According to GGA-PBEsol, Mg-Ti co-doped wurtzite Al₀.₆₇Sc₀.₃₃N with 8.33% Mg and 8.33% Ti on the cation sites (stress-free, one quasi-random Al24Sc16Ti4Mg4N48 cell, single domain) (remark: not checked against measurements) has an elastic constant C11 of 276 GPa, an elastic constant C12 of 159 GPa, an elastic constant C13 of 137 GPa, an elastic constant C33 of 98 GPa and an elastic constant C44 of 109 GPa.

According to transition-state theory on rev-vdW-DF2//r²SCAN+rVV10, the reaction C2H2(g) → C2H2* (addition to dangling bonds; one C atom bonds to the bare site) at a bare C atom on otherwise H-covered (000-1) surface of 4H-SiC (a neighbouring C bears H, 0.98 nm² cell) (remark: r2SCAN+rVV10 missed its lab check on barriers) has a base-10 logarithm of the per-site rate (s⁻¹, per free site) of barrier crossing from the gas at 1 Torr and 1100 °C of 3.9, a base-10 logarithm of the per-site rate (s⁻¹, per free site) of barrier crossing from the gas at 1 Torr and 1350 °C of 4.0 and a base-10 logarithm of the per-site rate (s⁻¹, per free site) of barrier crossing from the gas at 1 Torr and 1600 °C of 4.0.

At the transition-state theory on optB88-vdW//r²SCAN+rVV10 level, the reaction RuCp2 → C10H9Ru* + H* (by C-H scission; RuCp2 = bis(cyclopentadienyl)ruthenium) at a full inhibitor layer of 3-hexyne (bound by hexyne → C6H9* + ½ H2; 2.7 per nm²) on clean copper (111) surface (1.48 nm² cell, gas at 10 Pa) (remark: not checked against measurements; an unconfirmed saddle; the inhibitors move aside, over an unknown barrier; with estimated vibrations) shows an Arrhenius activation energy of the surface reaction starting from the adsorbed state at 250 °C of 1.98 eV, a log k (base 10, k in s⁻¹) for the surface reaction from the adsorbed state at 250 °C of -6.4, a lg(k_rev/s⁻¹), T = 250 °C of 4.9 and a log10 of the reactive sticking coefficient at 250 °C of -17.0.

At the RPBE//rev-vdW-DF2 level, adsorbed AlCl on Mo(321) (remark: the same calculation in rev-vdW-DF2 missed its lab check) shows an E_ads (negative if bound) of -3.00 eV and a ΔE_f (vs. Al(s), HCl(g), H₂(g)) of -2.66 eV.

At the DFT-LDA level, lanthanum- and scandium-doped Pca2_1 Hf₀.₅Zr₀.₅O₂ with the two dopants on 6.25% and 6.25% of the cation sites respectively and 3.12% of the O sites vacant for charge compensation (stress-free, one quasi-random Hf14Zr14La2Sc2O62 cell) (remark: the polar phase is strongly distorted) shows a mean static dielectric constant at fixed strain of 26.1, a static dielectric constant along the long a axis at fixed strain of 21.8, an ε_b at fixed strain (static) of 26.7 and an ε_33^S (static, polar axis c) of 29.6.

According to r²SCAN + a wind-force scattering model, the vacancy-mediated Si self-diffusion jump in WSi₂ (tungsten disilicide) in I4/mmm (2.58 Å jump with fractional vector 0, 0, 0.33) (remark: this method missed its lab check; the scattering model may not suit this case; its sign is often wrong in transition metals) has a wind effective valence times resistivity, K, with the current parallel to the atomic jump (negative sign for a wind force along the electron flow) of 51 μΩ-cm.

At the CCSD(T)//ωB97X-D3(BJ) level, dissociative electron attachment to gas-phase WH₃ yielding H⁻ and WH₂ (remark: not checked against measurements) shows a thermochemical threshold E_th(0 K) of 2.15 eV.

At the r²SCAN-D4/SMD//B3LYP-D4 level, the aqueous oxidation of the Si-H bond of Si(OSiH3)2(SiH3)-H (a cluster model of silicon's native oxide) by HO2⁻ (3 further explicit waters, etchant at 1 mol/L, multistep oxidation) (remark: this method missed its lab check; the change with temperature is unreliable) shows a log10 of the reaction rate per bond in 1/s from the Eyring equation at 80 °C with 1 M etchant of 7.6.